Computed values

## Gd2ZrO5 (space group Cmcm)
HSE06, on the structure from r2SCAN, of the electrons alone, at long wavelengths results
birefringence Δn: 0.046
index of refraction (n): 1.882